Calculated properties

2H-tungsten ditelluride (space group P6_3/mmc, No. 194) | MN12-SX | calculated lowest direct band-gap energy E_dir: 1.347 eV | optical transition energy (median): 4.023 eV
La3Li2Sn2 (space group Immm, No. 71), biaxially strained by +2.4% in the (001) plane | PET-MAD-S 1.6 (machine-learned potential) | volume: 29.8 Å³ per atom